DFT results

Task: estimate the ωB97M-V/SMD//B3LYP-D4 result for the second TS of Si-N bond scission by the OH⁻ ion in aqueous solution (Si(OH)2F-NHSiH3 cluster model of silicon nitride) (3 further explicit waters, etchant at 1 mol/L, associative path; at this point: H transfer).
Answer: Wiberg bond index (WBI) for the Si-N bond to the departing group 0.49, IAO-derived charge of the silicon center 1.88 e and IAO atomic charge on the departing N atom -1.05 e

Q: What does PBEsol ΔSCF on r²SCAN+rVV10 geometries give for a Cl atom (in Cl3Si; bonded to Si, and to Ir of the surface) of reacted SiCl4 (split into Cl3Si (on Ir and O) and Cl (on Ir)) on Ir(111) surface with a 1/4 ML (2×2) oxygen overlayer in fcc hollow sites (adsorbed at an areal density of 0.98/nm²) (remark: its lab check passed, but had no case like this; other products may be lower)?
A: The Cl 2p3/2 BE (vs. E_F, one-point calibration to experiment) is 199.37 eV.

Task: estimate the r²SCAN-D4//ωB97X-D3(BJ) result for gaseous Ta(vinyl)F4 (name: tetrafluoro(vinyl)tantalum) (remark: not checked against measurements).
Answer: ionization energy without geometry relaxation 11.04 eV, AIE 9.55 eV, EA_vert 0.72 eV, adiabatic electron affinity 1.27 eV and VDE of the anion 1.72 eV

Task: estimate the TASK on r²SCAN+rVV10 geometries result for tantalum-doped 2H-WSe2 (P63/mmc) at a doping concentration of 2.0×10²¹ cm⁻³ (12.5% of W sites) (layered crystal in bulk form, neutral dopant superlattice, r2SCAN+rVV10 cell parameters of the undoped host, SOC excluded) (remark: not checked against measurements; the sampled k-points may miss some valleys).
Answer: Fermi level position below the valence band maximum of the undoped host at the same hole concentration with a jellium background 0.468 eV

Task: estimate the HSE06 on r²SCAN geometries result for a Ga atom (bonded to 4 O; 3.78 Å from the defect) at interstitial H (charge +1; as a hydroxyl; nearest metals In at 2.6 Å, Zn at 2.7 Å, Zn at 2.7 Å, Zn at 2.7 Å and Ga at 3.3 Å) in low-density a-InGaZnO4 model with ρ = 5.24 g·cm⁻³ (remark: such values missed their lab check; a learned potential made the glass).
Answer: ⁷¹Ga quadrupole coupling C_Q (eQV_zz/h) 13.9 MHz

Q: What does a collision-limit estimate on r²SCAN-D4//PBE0-D3(BJ) give for the gas-phase reaction Al(SiH3)3 → Al(SiH3)2 + SiH3 (remark: not checked against measurements)?
A: The log10 of the upper limit to the high-pressure-limit rate constant (s⁻¹) at 200 °C is -11.5, the log10 of the upper limit to the high-pressure-limit rate constant (s⁻¹) at 300 °C is -6.5 and the log10 of the upper limit to the high-pressure-limit rate constant (s⁻¹) at 400 °C is -3.0.

Q: What does RPBE//rev-vdW-DF2 give for CCHCHCHC on Ru(0001) with 3.9 preadsorbed N atoms per nm² (supercell area of 1.02 nm²) (remark: the same calculation in rev-vdW-DF2 missed its lab check on clean surfaces; the layer rearranges into a higher form than its reference, and a lower one may exist; the search may have missed a lower arrangement of the layer)?
A: The E_form using CH4 gas and H2 gas as references is 6.62 eV and the change in E_ads with respect to the pristine surface (positive = less strongly bound) is 1.03 eV.

Q: What does PBE0-D3(BJ) give for gaseous [Al(OMe)3]2?
A: The electric dipole moment is 0.01 D, the HOMO level is -7.52 eV, the calculated frontier orbital energy gap is 7.19 eV, the zero point energy is 673.3 kJ mol⁻¹, the standard molar entropy S°_m(298 K) is 659 J/(mol K) and the harmonic vibrational frequency of the most intense IR band is 1228 1/cm.